Simulation summary

| compound | case | theory | cell volume per atom [Å3/atom] |
|---|---|---|---|
| Pt2Mo-type MoNi2 | +2% biaxial strain in the (001) plane | DFT-PBEsol | 12.2 |